Computed values

| Formula | Symmetry | Case | Method | Remark | Formation energy [eV per atom] | lab value |
|---|---|---|---|---|---|---|
| vanadium tungsten niobium sulfide (VW₂NbS₈) | Pmm2, #25 | - | DFT-PBE | doubtful: it includes the strain energy of another functional's geometry | -0.94 | - |
| MoNb₂CN₂ | P6̄m2, #187 | - | DFT-PBE | - | -0.65 | - |
| Ce3ZrO8 | Pm-3m | - | DFT-PBE | - | -3.42 | - |
| nickel monoarsenide | Cmc2₁, #36 | - | DFT-PBEsol | - | -0.33 | NiAs (P63/mmc): formation enthalpy -73.3 kJ/mol, or -0.38 eV/atom (298.15 K) |
| NbTaCN | P3m1, #156 | - | DFT (LDA) | doubtful: it includes the strain energy of another functional's geometry | -0.93 | - |
| MoRuNi intermetallic | C2/m, #12 | - | MACE-MPA-0 (machine-learned potential) | - | 0.04 | - |
| indium gallium selenide (InGaSe₂) | R3m, #160 | isolated sheet, 1 layer | r2SCAN+rVV10 | doubtful: it includes the strain energy of another functional's geometry | -0.58 | - |
| Sn3SiGe2C6 | Cm | - | DFT-PBEsol | doubtful: it includes the strain energy of another functional's geometry | 0.56 | - |